Formula	Symmetry	Theory	Formation energy per atom [eV/atom]
As2 Ce1 Ni2	I4/mmm	r²SCAN	-0.86